DFT results

Crystal	Case	Method	Remark	Shortest N(adsorbate)-In(surface) bond length [angstrom]	Minimum H-bond length, adsorbate N-H···F (H···acceptor distance) [angstrom]	Largest C-N bond length change upon adsorption [angstrom]	Largest C-H bond length change upon adsorption [angstrom]
HNMe2 adsorbed on fluorinated bixbyite In2O3(111), with 10.1 F per nm²	coverage 0.56 per nm², intact	r2SCAN+rVV10	one of several forms of this termination	2.29	1.97	0.031	-0.010